First-principles data

With DFT (r2SCAN), we obtain for Ta$_6$PdTe (Cmcm, No. 63) a shear modulus of 40 GPa and a modulus of elasticity of 110 GPa.
With DFT (r2SCAN), we obtain for YNi$_6$Si$_6$ (P$\bar{4}$b2, No. 117) a shear modulus of 88 GPa and a modulus of elasticity of 227 GPa.
Calculations on RhTe2 (Pnma) with r2SCAN+rVV10 yield a shear modulus of 39 GPa and a modulus of elasticity of 101 GPa.
Calculations on Ni$_3$Be$_2$ (R$\bar{3}$m, No. 166) with DFT (PBEsol) yield a shear modulus of 88 GPa and a modulus of elasticity of 230 GPa.